Calculated properties

When the aluminum (111) surface with a quarter of its top-layer atoms replaced by nickel is calculated with r2SCAN+rVV10 (remark: the clean slab's structure differs between functionals; the added element's arrangement is assumed), the d-band centre of top-layer Ni relative to the Fermi level is -1.69 eV.

When an N dangling bond bonded to two Ga and one Al, close to the interface of Si₃N₄ on polar Al₀.₂₅Ga₀.₇₅N faces (0.8 Å into the Al0.25Ga0.75N from interface 2, the N face, (000-1), of Al0.25Ga0.75N against Si3N4, total charge 0, reaction: N-H + H′2 → N-H′ + HH′) is calculated with RPBE (remark: one path at one site in one model; more than one step, with one saddle converged; not checked against measurements), the forward barrier is 1.50 eV and the reverse barrier is 1.50 eV.

When SiMe3(NHSiMe3) adsorbed on Si0.5Ge0.5(100), with OH on each dimer's Si and H on its Ge, on alternate sides of the row (coverage 0.82 per nm², intact) is calculated with r2SCAN+rVV10 (remark: one random arrangement of the alloy), the shortest hydrogen bond (O-H···N, from the surface's H to the acceptor) is 1.82 Å and the largest change in Si-N bond length on adsorption is 0.032 Å.

When a C atom (in C10H26MoN3O; bonded to 3 H and C; one of 6 alike) of the adsorbed product of the step O-Mo(NtBu)2(NMe2)* + H2O → O-Mo(NtBu)(NHtBu)(NMe2)(OH)* (earlier: Mo(NtBu)2(NMe2)2 binds at O-H and loses NMe2 as HNMe2) on α-cristobalite SiO2(101) with 4.9 single silanols per nm² (coverage 0.61 per nm²) is calculated with HSE06 ΔSCF on r2SCAN+rVV10 geometries (remark: its lab check passed, but had no case like this; the product may have lower forms), the core-level C 1s binding energy (from the vacuum level of the adsorbate-free surface, calibrated to one measured line) is 290.52 eV.

We ran HSE06+rVV10 on r2SCAN+rVV10 geometries on Nb (single atom) / free-standing pristine 1L 1T-SnS₂ (remark: not checked against measurements; may not be converged; assumes that the spin changes freely; a lower state that displaces an atom of the sheet isn't counted) and found that its barrier to pass through the sheet from its deepest site is 1.98 eV.

When an ordered monolayer of the amine C6H7N (R-NH2 → RNH2*, R = phenyl) on bare (1̄11) surface of the monoclinic polymorph of ZrO₂ (4.51 molecules per nm², 2 per cell) is calculated with BEEF-vdW on rev-vdW-DF2 geometries (remark: this kind of calculation missed its lab check; such changes were mostly too negative), the change in work function on coating (the step in the vacuum level, with no band bending) is -1.60 eV.

When an O atom (bonded to 3 In and 1 Ga; 2.56 Å from the defect) at interstitial H (charge -1; as H on metal; nearest metals In at 1.8 Å, In at 1.9 Å, In at 2.9 Å, In at 3.2 Å and In at 3.3 Å) in amorphous In-Ga oxide (In:Ga = 3:1) is calculated with LAK on r2SCAN geometries (remark: such values missed their lab check; a learned potential made the glass; usually not the lowest form at this charge), the quadrupole coupling C_Q of ¹⁷O is 2.65 MHz.

We ran r2SCAN meta-GGA on boron on the arsenic site in zinc-blende gallium monoarsenide (F4̄3m) (charge -2, Td symmetry, local vibrational mode: the only one, 3-fold degenerate) and found that its isotope shift of the harmonic wavenumber (¹⁰B in place of ¹¹B at the defect's B) is 26.5 cm-1.

When cerium on the zinc site in ZnInGaO₄ (IGZO) (R3m) (ordered model, charge +2) is calculated with HSE06 hybrid DFT (remark: its small supercell probably lowers the symmetry), the distance from Ce to O (the 5th nearest O) is 2.44 Å and the stretching force constant between Ce and O (the 5th nearest O) is 2.4 eV/Å².

We ran PBEsol at r2SCAN's lattice on N on O's site next to Zn on Ga's site in β-Ga2O3 (C2/m) (charge +3, at a 4-fold site of Ga and a 3-fold site of O, C1 but nearly Cs symmetry, local vibrational mode: the 2nd highest of 2, an asymmetric O-N-O stretch) (remark: its lab check passed, but had no case like this; may lie within the host's longitudinal optical band) and found that its harmonic wavenumber is 845 cm-1.

We ran HSE06 ΔSCF on r2SCAN+rVV10 geometries on an O atom (in a molecule with no bond to the surface; bonded to C; one of 3 alike) of intact adsorbed tricarbonyl(2,3-dimethylbutadiene)ruthenium on OH-terminated amorphous Al₂O₃ (7.2 OH nm⁻²) (coverage 0.90 per nm²) (remark: its lab check passed, but had no case like this; one small patch, and a learned potential made the glass; the surface is metastable, as it has a lower form) and found that its core-level O 1s binding energy (from the vacuum level of the adsorbate-free surface, calibrated to one measured line) is 539.11 eV and its core-level O 1s binding-energy shift (relative to the substrate's own line) is 3.12 eV.

When gaseous Cu(PMe3) (name: (trimethylphosphine)copper) is calculated with G0W0@ωB97X-D3(BJ)//ωB97X-D3(BJ) (remark: not checked against measurements), the binding energy of occupied level 1 (counted from the highest, with levels of like energy grouped) is 5.1 eV, the binding energy of occupied level 2 (counted from the highest, with levels of like energy grouped) is 8.0 eV, the binding energy of occupied level 3 (counted from the highest, with levels of like energy grouped) is 8.3 eV, the binding energy of occupied level 4 (counted from the highest, with levels of like energy grouped) is 8.6 eV, the binding energy of occupied level 5 (counted from the highest, with levels of like energy grouped) is 8.8 eV and the binding energy of occupied level 6 (counted from the highest, with levels of like energy grouped) is 10.6 eV.

When the elementary step Al(N(CH₃)₂)2* + ZrCl₄* → Al(N(CH₃)₂)2Cl* + ZrCl₃* over the Al-terminated D023 ZrAl₃(110) slab is calculated with rev-vdW-DF2, the Zr-Cl distance in the transition state (breaking bond) is 3.23 Å, the Al-Cl distance in the transition state (forming bond) is 2.35 Å, the magnitude of the transition state's imaginary frequency (rigid slab) is 44 cm-1, the net Bader charge on the adsorbate in the transition state is -1.99 e and the zero-point correction to the forward barrier is 0.02 eV.

When H2O2 adsorbed on fluorinated bixbyite Y2O3(111), with 3.1 bridging F per nm² (coverage 0.52 per nm², intact) is calculated with r2SCAN+rVV10 (remark: at best metastable, as a reacted form is lower in r2SCAN+rVV10), the net Bader charge on the adsorbate is -0.07 e and the vacuum level shift on adsorption is 0.32 eV.

When an O atom (bonded to 2 In and 2 Ga at 1.92 to 2.17 Å) in amorphous oxide of In and Ga in the atomic ratio 2:1 (defect-free, quenched sample 4) is calculated with LAK on r2SCAN geometries (remark: such values missed their lab check; a learned potential made the glass), the quadrupole coupling C_Q of ¹⁷O is -2.38 MHz.

When one P atom on free-standing monolayer 1H-MoS₂ with O in place of one S of the upper face (where it lands from above) is calculated with r2SCAN+rVV10, the harmonic wavenumber of the guest with the sheet held still (highest mode) is 475 cm-1, the harmonic wavenumber of the guest with the sheet held still (2nd highest mode) is 282 cm-1 and the harmonic wavenumber of the guest with the sheet held still (3rd highest mode) is 154 cm-1.

We ran r2SCAN on HSE06 geometries on sulfur on the oxygen site next to tantalum on the hafnium site in monoclinic hafnium(IV) oxide (charge 0, spin 1/2, on the O site with 3 Hf at a mean 2.08 Å, about C1 symmetry, nucleus: O with 2 Hf at 2.06 to 2.08 Å and 1 Ta at 2.10 Å, 2.1 Å from the atom with the most spin) and found that its net spin on the atom (in its Voronoi cell) is 0.046 electrons.

When Se on Si's site next to Zn on Si's site in diamond cubic Si (Fd-3m) (charge +1, spin 1/2, about Cs symmetry, nucleus: Si with 1 Zn at 2.33 Å and 3 Si at 2.33 to 2.34 Å, 4.0 Å from the atom with the most spin) is calculated with HSE06 hybrid DFT (remark: probably depends on the cell's size; rough, as it's sensitive to the k-mesh; the isotropic part lacks core polarization), the isotropic ²⁹Si hyperfine coupling a is 11.0 MHz and the axial ²⁹Si hyperfine coupling b (A∥ = a + 2b) is -1.23 MHz.

When t-Hf₀.₅Zr₀.₅O₂:La (P42/nmc) with 12.5% La on the cation sublattice and 3.12% charge-compensating V_O on the O sublattice (clamped to the polar phase's (001) plane at +2% biaxial strain, in its own lowest orientation, one quasi-random Hf14Zr14La4O62 cell) is calculated with HSE06 on r2SCAN+rVV10 geometries (remark: not checked against measurements; the polar phase is strongly distorted; the tetragonal cell is distorted, and is tetragonal only on average), the highest filled level relative to the polar Pca21 film's (aligned at the anions) is 0.18 eV and the lowest empty level relative to the polar Pca21 film's (aligned at the anions) is 0.24 eV.

We ran HSE06-D3//r2SCAN+rVV10 on CoCp(CO)2 adsorbed on 4H-SiC(0001), with one H on each top Si atom (coverage 1.02 per nm², intact) (remark: not checked against measurements) and found that its adsorption energy (negative if bound) is -0.52 eV.

We ran LAK on r2SCAN geometries on a Ga atom (neighbours O at 1.82, 1.83 and 1.85 Å; nearest metal Zn at 2.68 Å; 2.71 Å from the defect) at an O vacancy holding one H (charge 0; as H on metal; the missing O was bonded to 1 Ga and 2 Zn; nearest metals Zn at 1.8 Å, Zn at 2.1 Å, Zn at 2.7 Å, Ga at 2.7 Å and Zn at 2.8 Å) in amorphous oxide of Ga and Zn in the atomic ratio 1:5 (remark: a learned potential made the glass; this form is never the stable one in HSE06) and found that its net s spin on the atom (in its PAW sphere) is 0.043 electrons, its net p spin on the atom (in its PAW sphere) is 0.064 electrons and its net d spin on the atom (in its PAW sphere) is 0.022 electrons.

We ran optB88-vdW//rev-vdW-DF2 on N(CH₃)₂* → CH₃NCH₂* + H* on Pt(111) (remark: not checked against measurements) and found that its reaction energy (each species adsorbed separately) is -0.36 eV.

We ran PBE0-D3(BJ)/SMD//B3LYP-D4 on HF-mediated Si–N bond cleavage in the SiF₃-NHSiH₃ cluster model of SiN_x in water (2 further explicit waters, etchant at 1 mol/L, associative path) (remark: this method missed its lab check; the change with temperature is unreliable; rough, as its top isn't a saddle; ωB97M-V's Si-N barriers are far below those from measured etch rates) and found that its log10 of the Eyring rate per bond in s⁻¹ (80 °C, 1 mol/L of etchant) is 6.4.

When indium on the bismuth site in BiSbTe₃ (P2/m) (an ordered alloy, in the growth that favours it most, with chemical potentials relative to the elements of -0.72 eV for In and -0.34 eV for Bi) is calculated with r2SCAN+rVV10 with HSE06 band edges (remark: an unsure finite-size correction; not checked against measurements), the formation energy with Fermi level at valence band top (charge 0) is 0.13 eV and the formation energy with Fermi level in mid gap is 0.13 eV.

When interstitial Au in HfZrO4 (P-1) (an ordered alloy, with the pure elements as reservoirs) is calculated with rev-vdW-DF2 with HSE06 band edges (remark: a lower state may be missing; not checked against measurements), the formation energy with Fermi level in mid gap is 5.25 eV and the most stable charge with Fermi level in mid gap is 1 e.

We ran r2SCAN ΔSCF on an O atom (of a hydroxyl; neighbours Zn at 1.99 Å (which has 5 O), In at 2.25 Å (6 O), In at 2.33 Å (5 O); H at 0.988 Å; 0.99 Å from the defect) at interstitial H (charge +1; as a hydroxyl; nearest metals Zn at 2.5 Å, In at 2.8 Å, In at 2.9 Å, In at 2.9 Å and In at 3.0 Å) in amorphous In-Ga-Zn-O (In:Ga:Zn = 10:1:1) (remark: a learned potential made the glass; without the cell's charged background, about 0.2 eV higher per unit of positive charge) and found that its core-level O 1s binding-energy shift (relative to its element's mean in the defect-free film) is 1.44 eV.

When Ni(CH₂CHCH₂)₂ at Ni-terminated Ni₂Si(100) (δ phase, b < a < c axis convention) precovered by 8.6 SiCl per nm² (1.05 nm² cell) is calculated with r2SCAN+rVV10//rev-vdW-DF2 (remark: the same calculation in rev-vdW-DF2 missed its lab check on clean surfaces; the layer has a lower arrangement that the search missed; the clean surface was searched harder than the layer; it binds differently on the clean surface), the change in adsorption energy from the clean surface (positive if weaker) is 2.83 eV.

When the gas-phase ion-pair formation e⁻ + SbCl2(OiPr) → SbCl2⁻ + OiPr⁺ (rearranged) + e⁻ is calculated with PBE0-D3(BJ)//ωB97X-D3(BJ) (remark: not checked against measurements; a ground state's spin is unsure), the thermochemical threshold energy at 0 K is 6.90 eV.

We ran r2SCAN meta-GGA on an α-In2Se3-type monolayer of GaInSe3 (Se-Ga-Se-In-Se from the bottom) (the polar form is the one with its fourfold metal below, in the reversed form with its fourfold metal above, on the polar form's lattice) (remark: not checked against measurements) and found that its valence band maximum relative to the vacuum above is -5.458 eV and its conduction band minimum relative to the vacuum above is -4.012 eV.

We ran PBEsol on rescaled r2SCAN geometries on an interstitial phosphorus atom in RuO₂ (ruthenia) (P4₂/mnm) (under 1 bar each of PH3 and H2, if no compound forms) (remark: not checked against measurements; run without spin, though r2SCAN would give the crystal moments) and found that its log10 of the solubility in P atoms per host atom (100 °C) is -3.6.

When one Zr atom on free-standing monolayer GaS with one S vacancy in the upper face is calculated with RPBE on r2SCAN+rVV10 geometries (remark: the same calculation in r2SCAN+rVV10 missed its lab check; may not be converged), the energy relative to the free atom (at the transition state for passing through) is -3.23 eV and the energy relative to an adatom on the pristine sheet (at the transition state for passing through) is -0.29 eV.

We ran r2SCAN with HSE06 band edges on interstitial K in GaAl3P4 (P-43m) (an ordered alloy) (remark: a lower state may be missing) and found that its highest stable charge is 1 e and its lowest stable charge is 0.00 e.